r²SCAN+rVV10 run on CsPbF3 (space group R3c) finished: density ρ = 6.15 g/cm³, energy above the convex hull of competing phases = 8 meV per atom, atomisation energy per atom = 4.05 eV atom⁻¹ [measured: CsPbF3 (Pm-3m): density = 6 g/cm³]
r2SCAN meta-GGA run on HgAs2O6 (space group P-31m) finished: density ρ = 7.16 g/cm³, energy above the convex hull of competing phases = -55 meV per atom, atomisation energy per atom = 3.72 eV atom⁻¹
r2SCAN meta-GGA run on TaP (space group Fm-3m), no spin finished: density ρ = 10.97 g/cm³, atomisation energy per atom = 6.15 eV atom⁻¹, density of states at the Fermi level = 0.651 per eV per atom [measured: TaP (NbAs type, I41md): density = 10.9 g/cm³]
r2SCAN meta-GGA run on Zr6RuBi2 (space group P-62m) finished: density ρ = 8.71 g/cm³, energy above the convex hull of competing phases = -5 meV per atom, atomisation energy per atom = 5.45 eV atom⁻¹, density of states at the Fermi level = 0.90 per eV per atom
r²SCAN+D4 run on Si4OCl4 (space group P2/m) finished: density ρ = 1.99 g/cm³, energy above the convex hull of competing phases = 152 meV per atom
r2SCAN meta-GGA run on Li2RhAs (space group F-43m) finished: density ρ = 6.13 g/cm³, energy above the convex hull of competing phases = 109 meV per atom, atomisation energy per atom = 3.45 eV atom⁻¹, density of states at the Fermi level = 0.48 per eV per atom
r2SCAN meta-GGA run on filled skutterudite CaOs4Sb12 finished: density ρ = 9.13 g/cm³, energy above the convex hull of competing phases = 5 meV per atom, atomisation energy per atom = 4.00 eV atom⁻¹, density of states at the Fermi level = 0.97 per eV per atom
r²SCAN+U run on LiGaF4 (space group Cmmm) finished: density ρ = 4.06 g/cm³